BiSbAs2 in R3m was studied in r2SCAN+rVV10, where its volume equals 26.9 Å³ per atom.
PbCu2WO6 in Cmcm was studied in r2SCAN+U, where its volume equals 13.9 Å³ per atom.
Within r²SCAN, Hf2Al4C5 in R-3m is found to have a formation energy of -0.54 eV per atom.
PtGe2O5 in Pnma (temperature: 300) was studied in Boltzmann equation in PET-MAD, on a structure that the potential relaxed and DFT didn't, where its share of the lattice thermal conductivity that is tunnelling between modes at 300 K by the Boltzmann equation in a learned potential equals 4.70 %, its share of the heat-carrying phonons' scattering that is by four-phonon collisions at 300 K by the Boltzmann equation in a learned potential equals 27.7 %, its free path beyond which half of the heat is carried at 300 K by the Boltzmann equation in a learned potential equals 12.7 nm, its lattice thermal conductivity along a at 300 K by the Boltzmann equation in a learned potential equals 1.59 W/(m K), its lattice thermal conductivity along b at 300 K by the Boltzmann equation in a learned potential equals 10.88 W/(m K) and its lattice thermal conductivity along c at 300 K by the Boltzmann equation in a learned potential equals 3.37 W/(m K).
LiMgPt in Cmcm was studied in PBEsol, where its bulk modulus equals 83 GPa.
Pb2TiVO6 in Pmm2 was studied in r2SCAN+U, where its magnetic moment equals 0.00 μB per atom.
Within HSE06, TaSbO5 in Cc is found to have a formation energy of -2.10 eV per atom.
Ti4VSiB2 in I4/mcm was studied in r²SCAN, where its magnetic moment equals 0.00 μB per atom.
The (01-18) surface plane of NaLiYScSeS3 in R3m was studied in r²SCAN, where its surface energy equals 0.48 J/m².
Within r²SCAN, Lu4B6O15 in R3 is found to have a shear modulus of 36 GPa and a Young's modulus of 93 GPa.
Within HSE06, Sn2As5 in C2/m is found to have a calculated least direct gap of 1.03 eV.
Within r²SCAN, Fe3Ni in P4/mmm is found to have an energy above competing phases of 42 meV/atom, a cohesive energy of 4.69 eV/atom and a states at Fermi level of 0.64 per eV per atom.
α-silver aluminate was studied in r²SCAN, where its calculated least direct gap equals 3.37 eV.
LaAg4Cd7 in I41/a was studied in r²SCAN, where its density equals 8.81 g/cm³, its energy above competing phases equals 21 meV/atom, its cohesive energy equals 2.08 eV/atom and its states at Fermi level equals 0.47 per eV per atom.
Ba3Bi4 in Fdd2 was studied in HSE06, where its calculated band gap equals 0.48 eV.
Within r²SCAN, ErScZr2Ru4 in P4/mmm is found to have a volume of 17.3 Å³ per atom.
Cs2CuSbCl6 in Fm-3m was studied in r2SCAN+U+rVV10, where its shear modulus equals 13 GPa and its Young's modulus equals 35 GPa.
LiFeAs in P4/nmm was studied in r²SCAN, where its density equals 4.84 g/cm³, its cohesive energy equals 3.53 eV/atom and its states at Fermi level equals 0.073 per eV per atom.
KVO2 in C2/m (temperature: 300) was studied in Boltzmann equation in the hybrid HSE06, where its mean width of the phonons, as a share of their frequency, in HSE06 at 300 K equals 2.4 % and its share of the lattice thermal conductivity that is tunnelling between modes at 300 K by the Boltzmann equation in HSE06 equals 2.64 %.
BaAgCuSiTe4 in P31 was studied in r²SCAN, where its shear modulus equals 18 GPa and its Young's modulus equals 46 GPa.
ZnAlON in R3m was studied in r²SCAN, where its Debye mean of the sound speeds equals 4.70 km/s, its highest sound speed in any direction equals 8.90 km/s, its lowest sound speed in any direction equals 3.16 km/s, its acoustic impedance of a polycrystal equals 37.0 MRayl and its least lattice thermal conductivity at 300 K by Cahill's model equals 1.40 W/(m K).
Tl2Pb2O3 in I213 was studied in r²SCAN, where its magnetic moment equals 0.00 μB per atom.
Within r2SCAN's bands fitted to HSE06's (with spin-orbit coupling), As2SeS2 in P21/c is found to have a band gap of the bands used, in HSE06 with spin-orbit coupling of 1.80 eV.
Within r2SCANh, Si4C3 in I213 is found to have a calculated band gap of 2.85 eV.